| crystal | symmetry | system | functional | energy relative to the unstrained structure [meV per atom] | average in-plane stress (σ<sub>xx</sub> + σ<sub>yy</sub>)/2 (tensile > 0) [GPa] |
|---|---|---|---|---|---|
| triclinic C<sub>14</sub>H<sub>12</sub>N<sub>2</sub>O<sub>4</sub> | P-1 | (001) plane strained biaxially by -0.8% | rVV10 | 0.052 | -0.103 |